DFT results

We ran r2SCAN+rVV10 on r2SCAN geometries on cleavage through a sheet of Ge on Si sites in the (111) plane of Si (space group Fd-3m) (3.9 Ge per nm² or 1 per 2 primitive cells of the plane, neutral cell, cut between atomic planes 2.36 Å apart) (remark: not checked against measurements; may depend on the slab's thickness; less certain, as the guest may lift the face's reconstruction) and found that its segregation energy per Ge atom from the bulk to the relaxed fracture surface (negative for an embrittler) is -0.22 eV, its relative change in relaxed work of separation with respect to the pure crystal is -4.2 % and its relaxed cleavage energy (sum over both faces) is 3.16 J/m².